optB88-vdW//rev-vdW-DF2 predicts that cyclo[CCCHCHCHCH]* → CCHCHCHCHC* on Ru(0001) (remark: not checked against measurements) has a reaction energy at infinite separation of the adsorbed species of -0.72 eV. r2SCAN+rVV10 gives the reaction Ru(EtCp)2 → C14H17Ru* + H* (by C-H scission; Ru(EtCp)2 = bis(ethylcyclopentadienyl)ruthenium) at a full inhibitor layer of aniline (bound by aniline → C6H6N* + ½ H2; 2.6 per nm²) on clean (110) facet of Mo (1.54 nm² of surface per supercell) (remark: not checked against measurements; a product has no bond to the surface, and might desorb; other bonds change too) an energy of the adsorbed products relative to the separated reactants of 0.25 eV.